Simulation summary

LDA gives cation-anion co-doped m-ZrO₂ (P21/c), Y on 6.25% of cation sites, H on 3.12% of anion sites (fully relaxed Zr₃₀Y₂O₆₂H₂ supercell, one special quasi-random structure) (remark: not checked against measurements) an average ion-clamped dielectric constant ε∞ of 5.23.